Simulation summary

C10H10ClN3O2S (P-1) | r2SCAN+rVV10 | electron m* at 15° relative to the a axis 3.7 m_e | electron effective mass in a direction tilted 18 degrees from the perpendicular to the ab plane 6.2 m_e
O4ScSe (Pc) | r2SCAN | m_e* at 9° from [101] 1.7 m_e | electron effective mass along b 2.2 m_e | m_e* at 14° from [10−1] 8.0 m_e
Ca2O5Se2Ti2 (C2/m) | r2SCAN | effective electron mass at 5° to the c direction 0.24 m_e | electron effective mass along b 0.91 m_e | m_n* at 5° to the bc-plane normal 0.95 m_e
KLiS3Th (Cmcm) | r2SCAN+rVV10 | a-axis electron effective mass 0.71 m_e | electron effective mass along b 0.92 m_e | electron effective mass m_e* along the c direction 1.6 m_e
Ba2H6MnO6 (P21/c) | r2SCAN+U | electron effective mass along b 0.43 m_e | a-axis electron effective mass 0.43 m_e | electron effective mass perpendicular to the ab plane 0.46 m_e
BCa2FN2 (Pnma) | r2SCAN | electron effective mass m_e* along the c direction 0.65 m_e | a-axis electron effective mass 0.85 m_e | electron effective mass along b 0.90 m_e
Am2BeO7Si2 (P-421m) | r2SCAN | m_e* in the ab plane 0.55 m_e | electron effective mass m_e* along the c direction 0.53 m_e
InSnICl2 (P1) | r2SCAN+rVV10 | electron effective mass in a direction tilted 16 degrees from the perpendicular to the ab plane 0.24 m_e | m_e* at 9° from [1−10] 1.6 m_e | m_e* at 16° from [110] 2.6 m_e
C6H22N4O16P4Zn4 (P-1) | r2SCAN+rVV10 | m_e* at 14° from [111] 0.55 m_e | electron m* at 15° relative to the a axis 0.77 m_e | m_e* at 14° from [01−1] 1.1 m_e
Ba2Li3S6U (C2/m) | r2SCAN+rVV10 | a-axis electron effective mass 7.0 m_e | electron effective mass along b 9.4 m_e
Ra3S7Zr2 (I4/mmm) | r2SCAN+rVV10 | m_e* in the ab plane 0.20 m_e
MgTa2Co3Sb3 (Cc) | r2SCAN | m_e* at 4° from [101] 1.1 m_e | electron effective mass along b 1.2 m_e | m_e* at 4° from [10−1] 3.9 m_e
Br8MgSr3 (C222) | r2SCAN+rVV10 | electron effective mass m_e* along the c direction 0.38 m_e | electron effective mass along b 0.46 m_e | a-axis electron effective mass 0.46 m_e
H6LaNaNi (P3m1) | r2SCAN | m_e* in the ab plane 1.8 m_e | electron effective mass m_e* along the c direction 4.4 m_e
CaK2SnTe4 (I-42m) | r2SCAN+rVV10 | m_e* in the ab plane 0.45 m_e | electron effective mass m_e* along the c direction 0.42 m_e
C8H10N16O5 (C2/c) | r2SCAN+rVV10 | electron effective mass along b 3.1 m_e | a-axis electron effective mass 9.5 m_e
H6PdRa2 (Cmce) | r2SCAN | electron effective mass m_e* along the c direction 0.37 m_e | electron effective mass along b 0.55 m_e | a-axis electron effective mass 0.78 m_e
C20H22Br2I2N8O4S2 (P-1) | r2SCAN+rVV10 | m_e* at 4° from [101] 1.1 m_e | electron m* at 19° relative to the a axis 48 m_e
Cl6OS8Ti4 (C2/c) | r2SCAN+rVV10 | electron m* at 3° relative to the a axis 2.6 m_e | electron effective mass in a direction tilted 3 degrees from the perpendicular to the ab plane 13 m_e | electron effective mass along b 32 m_e
AuInLa2Te5 (Cmc21) | r2SCAN+rVV10 | a-axis electron effective mass 0.22 m_e | electron effective mass along b 0.30 m_e | electron effective mass m_e* along the c direction 0.40 m_e
weberite Cd2O7Sb2 | r2SCAN | a-axis electron effective mass 0.23 m_e | electron effective mass along b 0.23 m_e | electron effective mass m_e* along the c direction 0.24 m_e
As3K2 (Fmmm) | r2SCAN+rVV10 | a-axis electron effective mass 0.75 m_e | electron effective mass m_e* along the c direction 0.94 m_e | electron effective mass along b 4.3 m_e
Rb2MoO4 (Pnma) | r2SCAN | a-axis electron effective mass 7.1 m_e | electron effective mass along b 12 m_e | electron effective mass m_e* along the c direction 14 m_e
CsPdI2Br6 (C2) | r2SCAN+rVV10 | electron effective mass in a direction tilted 6 degrees from the perpendicular to the ab plane 1.1 m_e | electron effective mass along b 1.3 m_e | electron m* at 6° relative to the a axis 9.3 m_e